Calculated properties

Cu₂SSe (P3m1) was studied in PBEsol (remark: doubtful: it includes the strain energy of another functional's geometry), where its energy of formation equals -0.14 eV/atom.